Computed values

Task: estimate the rev-vdW-DF2 result for adsorbed MoOCl$_4$ on the silicon-terminated (110) surface of Mo$_3$Si already bearing 3.0 N(CH$_3$)$_2$ per square nanometer (surface cell area 1.35 nm²).
Answer: nearest-neighbour distance from adsorbate Mo to surface Mo 2.52 Å, shortest Mo-Si distance (adsorbate Mo, surface Si) 2.52 Å, shortest Cl-Mo distance (adsorbate Cl, surface Mo) 2.49 Å, shortest Cl-Si distance (adsorbate Cl, surface Si) 2.25 Å, shortest O-Si distance (adsorbate O, surface Si) 1.70 Å and shortest O-Mo distance (adsorbate O, surface Mo) 2.14 Å